At the PBE level, rhombohedral LiCrSSe (R3m, no. 160) shows a calculated density of 4.086 g/cm3, an average nearest-neighbor distance ⟨d_NN⟩ of 2.499 Å, a cell length a of 3.608 Å, a unit-cell parameter c of 18.38 Å and an avg. NN distance at the Li site (6 neighbors) of 2.693 Å.